Computed values

Crystal & Case & Method & Remark & Result \\
\hline
undercoordinated Si atom with three O neighbours near the interface in model 4 of SiO2 on Si(001) & 3.3 Å into the amorphous SiO2 from interface 1, total charge 0, reaction: Si• + H2 → Si-H + H & HSE & one path at one site in one model; this method missed its lab check & formation energy of the initial state from the neutral dangling bond and gas-phase H2 0.13 eV; ETS relative to neutral DB + H2(g) 0.64 eV; reaction energy at infinite separation of reactants and products 0.30 eV \\
a Si dangling bond (backed by three Si) near the interface of HfSiO4 on Si(001) & 0.6 Å into the Si from interface 1, the upper (001) face of Si against HfSiO4, total charge 0, reaction: Si• + H2 → Si-H + H & r2SCAN+rVV10 & one path at one site in one model; the released atom ends up bonded, not free; the same calculation in HSE06 missed its lab check & formation energy of the initial state from the neutral dangling bond and gas-phase H2 -0.03 eV; ETS relative to neutral DB + H2(g) 1.00 eV; reaction energy at infinite separation of reactants and products 1.21 eV \\
N DB with two Si back bonds near the Si3N4/GaN interfaces on the polar faces & 3.3 Å into the amorphous Si3N4 from interface 2, the N face, (000-1), of GaN against Si3N4, total charge 0, reaction: N• + H2 → N-H + H & r2SCAN+rVV10 & one path at one site in one model; the released atom ends up bonded, not free; not checked against measurements & formation energy of the initial state from the neutral dangling bond and gas-phase H2 0.21 eV; reaction energy at infinite separation of reactants and products 0.37 eV \\
near-interface C dangling bond with three Si back-bonds at SiO2 on both polar faces of 4H-SiC, in model 4 & 0.8 Å into the 4H-SiC from interface 2, the C face, (000-1), of 4H-SiC against SiO2, total charge 0, reaction: C• + H2 → C-H + H & HSE & one path at one site in one model; this method missed its lab check & formation energy of the initial state from the neutral dangling bond and gas-phase H2 0.33 eV; ETS relative to neutral DB + H2(g) 0.90 eV; EFS relative to neutral DB + H2(g) 0.30 eV; reaction energy at infinite separation of reactants and products 0.12 eV \\